First-principles data

formula	symmetry	system	functional	remark	result	expt.
Ti<sub>2</sub>IrPdSi<sub>4</sub>	Pm	+3% biaxial strain in the (001) plane	DFT-r2SCAN	-	lattice constant a 4.918 Å; lattice constant b 4.014 Å; lattice constant c 6.091 Å; density 7.119 g/cm³; mean distance to the nearest neighbour 2.464 Å; shortest distance from Si to its first shell of neighbours 2.421 Å	-
Ti<sub>2</sub>Ru<sub>3</sub>RhAl<sub>2</sub>	P4/mmm	+1% biaxial strain in the (001) plane	DFT-r2SCAN	-	lattice constant a 3.076 Å; lattice constant c 11.96 Å; density 8.156 g/cm³; mean distance to the nearest neighbour 2.599 Å; shortest distance from Al to its first shell of neighbours 2.585 Å; longest distance from Al to its first shell of neighbours 3.076 Å	-
MnFe<sub>3</sub>	Pmm2	+1.6% biaxial strain in the (010) plane	DFT-PBEsol	-	lattice constant a 2.477 Å; lattice constant b 3.827 Å; lattice constant c 4.285 Å; density 9.095 g/cm³; mean distance to the nearest neighbour 2.386 Å; shortest distance from Mn to its first shell of neighbours 2.386 Å	-
ZnGa<sub>2</sub>Se<sub>4</sub>	Ama2	+1% biaxial strain in the (001) plane	DFT-PBEsol	-	lattice constant a 7.859 Å; lattice constant b 7.847 Å; lattice constant c 10.80 Å; density 5.194 g/cm³; mean distance to the nearest neighbour 2.409 Å; shortest distance from Se to its first shell of neighbours 2.368 Å	unstrained ZnGa2Se4 (tetragonal): density 5.215 g/cm³ (calculated from X-ray cell)
GaAlO<sub>3</sub>	Cm	-1.5% biaxial strain in the (100) plane	DFT-PBEsol	-	lattice constant a 12.25 Å; lattice constant b 2.938 Å; lattice constant c 5.637 Å; density 4.866 g/cm³; mean distance to the nearest neighbour 1.820 Å; shortest distance from Ga to its first shell of neighbours 1.816 Å	-
CdIn2GeO6	P-6m2	-	DFT-r2SCAN	-	lattice constant a 3.494 Å; lattice constant c 12.42 Å; density 6.456 g/cm³; mean distance to the nearest neighbour 1.991 Å; shortest distance from Cd to its first shell of neighbours 2.017 Å; longest distance from Cd to its first shell of neighbours 2.017 Å	-
Ni<sub>6</sub>Ge<sub>2</sub>P	P-62m	at 2 GPa	DFT-PBEsol	-	lattice constant a 6.084 Å; lattice constant c 3.157 Å; density 8.669 g/cm³; mean distance to the nearest neighbour 2.273 Å; shortest distance from Ni to its first shell of neighbours 2.201 Å; longest distance from Ni to its first shell of neighbours 2.716 Å	-
wurtzite ZnTe	-	+2.4% biaxial strain in the (0001) plane	DFT-PBE	-	lattice constant a 4.465 Å; lattice constant c 7.091 Å; density 5.236 g/cm³; mean distance to the nearest neighbour 2.686 Å; shortest distance from Zn to its first shell of neighbours 2.686 Å; longest distance from Zn to its first shell of neighbours 2.717 Å	unstrained ZnTe (F-43m): density 5.636 g/cm³ (300 K); unstrained ZnTe (hexagonal high-temperature form, P63mc): a = 4.31, c = 7.09 Å (high-temperature form, above 430 C)
In<sub>2</sub>NAs	R3m	-1.5% biaxial strain in the (11-20) plane	DFT-PBE	-	lattice constant a 3.898 Å; lattice constant c 19.72 Å; density 6.033 g/cm³; mean distance to the nearest neighbour 2.304 Å; shortest distance from N to its first shell of neighbours 2.173 Å; longest distance from N to its first shell of neighbours 2.343 Å	-
MgZn<sub>2</sub>O<sub>3</sub>	P3m1	-3% biaxial strain in the (0001) plane	DFT-PBEsol	-	lattice constant a 3.155 Å; lattice constant c 15.94 Å; density 4.908 g/cm³; mean distance to the nearest neighbour 1.949 Å; shortest distance from Zn to its first shell of neighbours 1.953 Å; longest distance from Zn to its first shell of neighbours 1.961 Å	-
IrMoO<sub>4</sub>	Cmmm	at 15 GPa	DFT-PBE	not the ground state	lattice constant a 6.344 Å; lattice constant b 6.404 Å; lattice constant c 3.131 Å; density 9.194 g/cm³; mean distance to the nearest neighbour 1.950 Å; shortest distance from O to its first shell of neighbours 1.930 Å	-
HfTi3O8	Cmmm	-1.5% uniaxial strain along [010]	DFT-PBEsol	-	lattice constant a 6.542 Å; lattice constant b 6.496 Å; lattice constant c 6.056 Å; density 5.809 g/cm³; mean distance to the nearest neighbour 1.958 Å; shortest distance from Ti to its first shell of neighbours 1.944 Å	-
NbP	I4<sub>1</sub>md	-	DFT-PBE	-	lattice constant a 3.343 Å; lattice constant c 11.43 Å; density 6.441 g/cm³; mean distance to the nearest neighbour 2.540 Å; shortest distance from Nb to its first shell of neighbours 2.540 Å; longest distance from Nb to its first shell of neighbours 2.546 Å	a = 3.334, c = 11.378 Å (β, NbAs type), density 6.5 g/cm³ (tetragonal, 298 K)
HfZrO<sub>4</sub>	R-3m	-	DFT-PBEsol	-	lattice constant a 3.565 Å; lattice constant c 17.47 Å; density 8.646 g/cm³; mean distance to the nearest neighbour 2.176 Å	-
SnSi2O6	C222	at 2 GPa	DFT-PBEsol	-	lattice constant a 5.195 Å; lattice constant b 9.384 Å; lattice constant c 5.837 Å; density 3.162 g/cm³; mean distance to the nearest neighbour 1.646 Å; mean distance from the Sn site to its 4 nearest neighbours 1.922 Å	-
In<sub>2</sub>Al<sub>2</sub>NAs<sub>3</sub>	Pm	-	DFT (LDA)	-	lattice constant a 5.413 Å; lattice constant b 3.802 Å; lattice constant c 8.023 Å; density 5.254 g/cm³; mean distance to the nearest neighbour 2.249 Å; β of the conventional cell 90.72 °	-
B1 SiC	-	-	DFT-PBE	-	lattice constant a 4.057 Å; density 3.988 g/cm³; mean distance to the nearest neighbour 2.029 Å; shortest distance from Si to its first shell of neighbours 2.029 Å; longest distance from Si to its first shell of neighbours 2.029 Å	SiC (phase not stated): density 3.17 g/cm³ (293 K)
Cs<sub>2</sub>BaPbCl<sub>6</sub>	P4/mmm	-	DFT-PBE	-	lattice constant a 5.905 Å; lattice constant c 11.79 Å; density 3.325 g/cm³; mean distance to the nearest neighbour 3.135 Å	-
TiTaAl<sub>6</sub>	Cmmm	-	DFT (LDA)	-	lattice constant a 5.354 Å; lattice constant b 8.488 Å; lattice constant c 5.357 Å; density 5.330 g/cm³; mean distance to the nearest neighbour 2.672 Å; shortest distance from Ta to its first shell of neighbours 2.677 Å	-
TiO2	P3221	-1.2% biaxial strain in the (11-20) plane	DFT-PBEsol	-	lattice constant a 5.652 Å; lattice constant c 6.199 Å; density 2.313 g/cm³; mean distance to the nearest neighbour 1.808 Å; shortest distance from Ti to its first shell of neighbours 1.808 Å; longest distance from Ti to its first shell of neighbours 1.809 Å	unstrained TiO2 (rutile, P42/mnm): density 4.23 g/cm³
Ga<sub>8</sub>P<sub>7</sub>As	Cm	-	DFT-PBEsol	-	lattice constant a 12.97 Å; lattice constant b 3.850 Å; lattice constant c 13.33 Å; density 4.302 g/cm³; mean distance to the nearest neighbour 2.302 Å; β of the conventional cell 99.88 °	-
Hf<sub>2</sub>ZrTiN<sub>4</sub>	C2/m	-	DFT-r2SCAN	-	lattice constant a 10.49 Å; lattice constant b 3.174 Å; lattice constant c 5.496 Å; density 10.17 g/cm³; mean distance to the nearest neighbour 2.209 Å; β of the conventional cell 99.96 °	-
Li<sub>2</sub>Br<sub>3</sub>	R-3c	at 6 GPa	DFT-PBEsol	-	lattice constant a 6.424 Å; lattice constant c 15.93 Å; density 4.439 g/cm³; mean distance to the nearest neighbour 2.464 Å; shortest distance from Br to its first shell of neighbours 2.464 Å; longest distance from Br to its first shell of neighbours 2.578 Å	-
InB<sub>2</sub>N<sub>3</sub>	P3m1	-1.2% uniaxial strain along [0001]	DFT-PBEsol	-	lattice constant a 2.856 Å; lattice constant c 14.61 Å; density 5.741 g/cm³; mean distance to the nearest neighbour 1.614 Å; shortest distance from B to its first shell of neighbours 1.455 Å; longest distance from B to its first shell of neighbours 1.725 Å	-
Pb<sub>3</sub>Hg<sub>3</sub>S<sub>2</sub>Se<sub>4</sub>	P4mm	-	DFT-r2SCAN	-	lattice constant a 4.223 Å; lattice constant c 17.42 Å; density 8.572 g/cm³; mean distance to the nearest neighbour 2.803 Å	-
CoAl	R-3m	spins ferromagnetic	DFT-PBE	-	lattice constant a 2.714 Å; lattice constant c 11.63 Å; density 5.771 g/cm³; mean distance to the nearest neighbour 2.492 Å	Co0.4989Al0.4989 (alloy, B2, Pm-3m): density 6000 kg/m³ (polycrystal)
Y<sub>3</sub>Sc<sub>2</sub>InN<sub>6</sub>	Cm	-2.25% biaxial strain in the (010) plane	DFT-PBEsol	-	lattice constant a 16.75 Å; lattice constant b 3.377 Å; lattice constant c 5.659 Å; density 6.113 g/cm³; mean distance to the nearest neighbour 2.269 Å; shortest distance from In to its first shell of neighbours 2.295 Å	-
Fe<sub>6</sub>Sn<sub>4</sub>C	P6<sub>3</sub>/mmc	-	DFT-PBE	-	lattice constant a 5.339 Å; lattice constant c 13.32 Å	-
CrMn<sub>2</sub>Ni<sub>3</sub>P<sub>3</sub>	Amm2	-3% biaxial strain in the (010) plane	DFT-PBEsol	-	lattice constant a 3.335 Å; lattice constant b 10.27 Å; lattice constant c 5.655 Å; density 7.387 g/cm³; mean distance to the nearest neighbour 2.220 Å; shortest distance from Mn to its first shell of neighbours 2.338 Å	-
NbRuRhCo	Pmmm	-	DFT-PBEsol	-	lattice constant a 3.729 Å; lattice constant b 3.765 Å; lattice constant c 3.812 Å; density 11.04 g/cm³; mean distance to the nearest neighbour 2.650 Å; shortest distance from Ru to its first shell of neighbours 2.650 Å	-
Zn<sub>3</sub>PAs	Cmme	at 8 GPa	DFT-r2SCAN	-	lattice constant a 7.764 Å; lattice constant b 8.011 Å; lattice constant c 5.600 Å; density 5.759 g/cm³; mean distance to the nearest neighbour 2.393 Å; shortest distance from P to its first shell of neighbours 2.370 Å	-
LaFeO3	R-3c	spins alternating (0001) planes	DFT-PBEsol	-	lattice constant a 5.551 Å; lattice constant c 13.27 Å; density 6.832 g/cm³; mean distance to the nearest neighbour 2.065 Å	LaFeO3 (perovskite, Pnma): density 6.631 g/cm³ (from unit-cell volume)